crystal; symmetry; system; method; remark; result
a single Al adatom on Mo(211); -; -; RPBE; the same calculation in r2SCAN+rVV10 missed its lab check on barriers; "surface migration energy by the hopping mechanism, easiest direction 0.401 eV; activation energy for surface diffusion by hopping, second-lowest-barrier direction 1.660 eV; exchange diffusion barrier with a surface atom 1.528 eV"
silicon nitride wet-etch step in which aqueous H₃O⁺ breaks the Si-N bond of the model cluster SiF₃-NHSiH₃ by acid hydrolysis; -; extra explicit waters: 6, etchant: 1 M, mechanism: associative; ωB97M-V/C-PCM//B3LYP-D4; this method missed its lab check; "Gibbs free energy of the reactant complex relative to the separated reactants at 25 °C 34.8 kJ mol⁻¹; Gibbs free energy of the first transition state (Si-O bond formation) relative to the separated reactants at 25 °C 45.9 kJ mol⁻¹; Gibbs energy change from the separated reactants to the first intermediate (adduct) at 25 °C 39.9 kJ mol⁻¹; Gibbs energy ΔG of transition state 2 (transfer of hydrogen) relative to the infinitely separated reactants at 25 °C 46.2 kJ mol⁻¹; ΔG(separated reactants → adduct Int2) at 25 °C 42.9 kJ mol⁻¹; ΔG(TS3, H transfer) vs. separated reactants at 25 °C 35.4 kJ mol⁻¹"
loss of one H atom from adsorbed CH₂CHCHCH to the Ir(100) surface, leaving CH₂CHCCH* and H*; -; -; rev-vdW-DF2; this method missed its lab check; barrier height from the adsorbed reactant to the transition state 0.36 eV
diamond cubic silicon; -; interstitial chlorine atom paired with a substitutional sulfur atom, charge-state-specific ground-state geometry; DFT (r2SCAN); -; "Ω_rel at q = 0 21.2 Å³; min. slope of formation energy vs. (001) biaxial tensile strain across orientational variants of the defect, charge 0 -215 meV/%; biaxial strain coefficient of the defect formation energy ((001) plane, tensile positive), highest value over all orientations, charge state 0 -58 meV/%; minimum ∂E_form/∂ε over orientations, uniaxial tension along [110] with lateral relaxation, charge state 0 -159 meV/%; highest slope of formation energy vs. tensile strain among defect orientations, uniaxial stress along [110], charge 0 28 meV/%"
ruthenium aluminide (RuAl); Pm3̄m; zirconium diffusion via vacancies, starting from Zr_Ru + V_Ru, lowest-energy pair with Zr moved to the Al site; RPBE on r2SCAN geometries; "the same calculation in r2SCAN missed its lab check; an upper bound"; activation energy of diffusion at a fixed vacancy concentration 2.00 eV
β-phase Si₃N₄(0001) (areal densities: OH 6.0 nm⁻², NH 6.0 nm⁻²); -; ordered monolayer of the silanetriol C6H3F5O3Si (O-H* + R-Si(OH)3 → O-Si(OH)2R* + H2O, R = pentafluorophenyl), 4 × 10¹⁴ molecules/cm², 2 per cell; rev-vdW-DF2; "this kind of calculation missed its lab check; the silanes aren't cross-linked"; monolayer height, measured from the uncoated surface's highest atom to the molecules' highest atom with H omitted 6.9 Å
corundum (alumina); -; interstitial silver atom, total magnetic moment 1 μB for q = 0 and 0 μB for q = -1, metastable configuration at q = 0; DD-r2SCAN; one charge is never the lowest (negative U); "trap level E_t − E_v (0/-1) 7.43 eV; trap depth E_c − E_t (0/-1) 2.72 eV"
aqueous conversion of [Y(C2HO4)(H2O)6]²⁺ (square antiprismatic, singlet, ligand bound by 2 carboxyl O, protonated at carboxyl O) to [Y(C2HO4)(H2O)8]²⁺ (capped square antiprismatic, singlet, ligand bound by 1 carboxyl O, protonated at carboxyl O); -; "balanced by liquid water; ligand, in any protonation state: oxalate"; ωB97M-V/SMD//B3LYP-D4 with 12 explicit outer waters and a learned potential's vibrations; "not checked against measurements; unsure by about 10 kJ/mol"; standard-state Gibbs free energy change (25 °C) 14.0 kJ mol⁻¹
Al diffusion along the coincidence interface of Ru(0001) with N-terminated TiN(111); -; 16:13 coincidence cell, rotation angle 13.9°, TiN strained by 0.3% and 0.3%; DFT (r2SCAN); "this method missed its lab check; an idealized interface"; "energy of substitutional Al relative to the lowest-energy Al configuration there 0.00 eV; energy of substitutional Al paired with an Ru-site vacancy, relative to the lowest-energy Al state there 0.77 eV"
magnesium-doped InAlP₂ (P-4m2) with [Mg_Al] = 1.4×10²¹ cm⁻³ (12.5% of that sublattice); -; atomically ordered alloy, neutral dopants on a regular lattice, r2SCAN cell of the dopant-free crystal, SOC off; DFT (r2SCAN); the same calculation in HSE06 missed its lab check; "conductivity effective mass of the undoped host with the same number of holes in the rigid-band model 0.694 m0; bare plasma energy for the same number of holes in the rigid bands of the undoped host 1.64 eV"
adsorbate-free W(110); -; O atom (bonded to O, and to W of the surface) of intact adsorbed O2, areal coverage of 0.88 per square nanometer; RPBE ΔSCF on r2SCAN+rVV10 geometries; "not checked against measurements; at best metastable, as a reacted form is lower"; shift in O 1s core ionisation energy (binding energy plus adsorbate-free surface work function) relative to oxygen attached to 2 H in H₂O gas -2.67 eV
beta-gallium oxide; -; gallium self-interstitial paired with a nitrogen-for-oxygen substitution, charge-state-specific ground-state geometry; DFT (r2SCAN); not checked against measurements; "Ω_rel at q = 0 21.6 Å³; biaxial strain coefficient of the formation energy, (001) plane, tensile strain positive, charge state q = 0 -271 meV/%; strain derivative of the defect formation energy under uniaxial tension along [100], charge state 0 -62 meV/%"
NH₃-mediated water attack that cleaves the Si–O bond of Si(CH₃)(OH)₂-OSi(OH)₃ (a molecular model of a low-κ organosilicate) in aqueous solution; -; extra explicit waters: 3, etchant: 1 M, mechanism: associative; ωB97M-V/SMD//B3LYP-D4; this method missed its lab check; "Gibbs free energy of the reactant complex relative to the separated reactants at 25 °C 8.6 kJ mol⁻¹; Gibbs free energy of the first transition state (Si-O bond formation) relative to the separated reactants at 25 °C 68.9 kJ mol⁻¹; ΔG(separated reactants → intermediate adduct) at 25 °C 60.8 kJ mol⁻¹; ΔG(isolated reactants → transition state 2) for cleavage of the Si–O bond at 25 °C 71.8 kJ mol⁻¹; Gibbs free energy of the product complex relative to the separated reactants at 25 °C 27.6 kJ mol⁻¹"
tantalum at the coincidence-lattice interface of rhodium (111) with the oxygen-terminated (0001) face of α-quartz SiO₂; -; 1 solute per 0.81 nm², 13:4 surface unit cell match, twist angle 13.9°, SiO₂ strain -1.5% and -1.5%; DFT (r2SCAN); "this method missed its lab check; an idealized interface, with no sites tried inside the SiO2; may depend strongly on the coverage; the host has moments that may be an artifact; the fracture surfaces are metastable; the bare oxygen-rich face may have a lower form"; "Rice-Wang ΔW_sep per solute, solute retained on the cleaved Rh surface (< 0 embrittling) 2.32 eV; work of separation with solute minus that without, per area (solute on the Rh side of the fracture) 0.46 J m⁻²"
siloxane-terminated α-quartz SiO₂(0001), bare; -; "etch step (*O)3SiF + HF(g) + H2O(g) → (*O)2SiF2 + *OH + H2O(g) (HF breaking the Si-O back bond, with H2O as the proton's relay; once the site has reacted with 1 HF), 1.44 nm² supercell"; HSE06-D3(BJ)//r2SCAN+rVV10; not checked against measurements; "total binding energy of the two coadsorbed reactants relative to the free molecules and surface (negative if bound) -0.80 eV; reaction energy ΔE_r (free reactants → free products) 0.27 eV; ΔE_r for the most favorable site identified (isolated reactants → isolated products) -0.30 eV; reaction energy before product desorption (relative to isolated reactants) -0.21 eV"
hafnium oxide (HfO₂); Pca2₁; scandium-for-hafnium substitution paired with a nitrogen-for-oxygen substitution, charge +1, spin 1/2, on the O site with 3 Hf at a mean 2.10 Å, about C1 symmetry, nucleus: O with 1 N at 1.39 Å, 2 Hf at 2.20 to 2.41 Å and 1 Sc at 2.27 Å, 1.39 Å from the atom with the most spin; hybrid DFT (HSE06); the electron may be partly the host's own; p contribution to the site's PAW-sphere spin magnetisation 0.088 electrons
additional He atom in a-Ta₃₆Si₁₄N₅₀; -; in one cell, at the highest saddle of the easiest endless path, with nearby atoms Si 1.85, N 1.93, N 2.03, Si 2.11, Ta 2.63, Ta 2.69 Å away, without zero-point energy; RPBE on rescaled r2SCAN geometries; "not checked against measurements; the glass itself settled at a site, which makes this unsure; a most stable site has a host atom moved to another place, and a lower one may have been missed; for H in metallic glasses such barriers are mostly above the measured ones; a learned potential made the glass"; activation energy for diffusion 1.78 eV
loss of the acetylacetonate ligand from Al(acac)(CH₃)₂* giving Al(CH₃)₂* + acac* on Pt(111); -; acac: acetylacetonate; harmonic transition-state theory on optB88-vdW//rev-vdW-DF2; "the same calculation in rev-vdW-DF2 missed its lab check on barriers; a bond is so stretched that an adsorbate may be little more than its pieces; a reactant or product has no intact minimum; further bonds break past the saddle"; "log10 of the forward rate coefficient in s⁻¹ at 200 °C 7.1; log10 of the forward rate coefficient in s⁻¹ at 300 °C 8.4; log10 of the forward rate coefficient in s⁻¹ at 400 °C 9.3"
rhombohedral lanthanum aluminate; -; chromium-for-aluminum substitution, charge-state-specific ground-state geometry; hybrid DFT (HSE06); "rough, as the host's stress is far from linear; the supercell may bias an open shell's anisotropy; not checked against measurements"; "change in formation energy per unit tensile biaxial strain in the (001) plane for charge state +1 with the Fermi level at the valence band maximum -38 meV/%; strain derivative of the defect formation energy for uniaxial stress along [100] (tensile strain positive), charge state +1, E_F at the VBM, minimum over defect orientations -13 meV/%; formation energy change per unit tensile strain under [100] uniaxial stress, highest value over orientations, q = +1, E_F at the valence band maximum -1 meV/%"
TiSi₂O₆ (amorphous); -; reaction Si-O + NH3 → Si-NH2 + H-O of one molecule with one Si-O bond, at one 1.61 Å bond selected for low product energy, attacked Si coordinated by 4 O, leaving O by 1 Si and 1 Ti, Si–O–Ti angle 159°; PBE0-D3(BJ) on r2SCAN+rVV10 geometries; "a learned potential made the glass; the highest of 3 saddles"; theoretical zone-centre energy gap of the cell at the reaction's saddle point 5.87 eV
amorphous Al2O3 on SnO(001); -; "Al atom (bonded to 4 O at 1.87 to 1.94 Å and 1 Sn at 2.66 Å; 1.3 Å from the defect's centre; 0.6 Å into the amorphous Al2O3 from the interface) at a regular Sn-Al bond with added H (charge +1; 0.3 Å into the SnO from the interface) in a stack"; r2SCAN ΔSCF on HSE06+D3(BJ) geometries; "atoms' shifts narrowly missed their lab check; one small model of the interface; the passivant doesn't stay bonded at the defect; the named bond stays whole, and another breaks; the frozen core made Al's shifts 12% off in test molecules"; change in the same atom's Al 2p binding energy on introducing the defect 0.53 eV
a-GaZnO (Ga:Zn = 5:1); -; "Ga atom (bonded to 5 O; 3.66 Å from the defect) at an O vacancy (charge 0; the missing O was bonded to 3 Ga; nearest metals Ga at 1.5 Å, Ga at 1.6 Å, Ga at 2.1 Å, Ga at 3.6 Å and Ga at 3.7 Å)"; DFT (r2SCAN); "not checked against measurements; a learned potential made the glass; with the core hole its sign may differ"; "initial-state chemical shift of the Ga 1s binding energy from its mean in the defect-free film -0.28 eV; ΔE_B(Ga 1s, initial state) with respect to the same site in the defect-free cell 0.04 eV"
the reaction Ru(CH2CHCHCH2)(PhEt)* → Ru(PhEt)* + CH2CHCHCH2* on Ru(0001) precovered with 5.0 O per nm²; -; 1.59 nm² cell, PhEt: ethylbenzene; RPBE//rev-vdW-DF2; "a pose with a barely broken bond is lower; an adsorbed state may be short-lived; the barrier may be far too high, as the path may not begin at the reactant's lowest pose; DFT didn't follow the whole path; the reactant is unbound in this method, so this means little"; barrier height from the adsorbed reactant to the transition state 0.90 eV
clean InN(0001̄) with a 2×2 In-adatom reconstruction; -; "reaction N2H4(g) → N2H3* + H* (dissociative adsorption; N2H3 goes to the In adatom and H to the N rest atom) at an adatom and the nearest rest atom (bare In and bare N), surface cell area 1.30 nm²"; r2SCAN+rVV10; -; "N-In bond length of the newly formed bond in the product 2.11 Å; H-N bond length of the newly formed bond in the product 1.02 Å"